Formula  Space group  Case  Functional  Energy of substitution [eV]
ordered Mg0.4Zn0.6S0.2Se0.8  Imm2  Be substitutional on Mg (BeMg) (next to 4 Se), 1 out of 10  MACE-MPA-0 (machine-learned potential)  1.07
In2Al2NP3  Pmm2  As substituting for P (site 1 of 2), 1 in 12  DFT-PBEsol  0.30